LC-ωPBE predicts that a C_N center in Li₇AuN₂ [Cmmm, #65] (1 in 12) has a theoretical maximum bandgap in the neighbourhood of the Fermi energy of 3.660 eV, a theoretical electronic gap between occupied and empty levels of 3.660 eV, a total magnetization of the cell of 1 μB and a maximum local spin moment of 0.524 μB. vdW-DF3-opt2 gives Au₈Al [C2/m, #12] (remark: doubtful: it includes the strain energy of another functional's geometry) a ΔH_f of -0.10 eV/atom.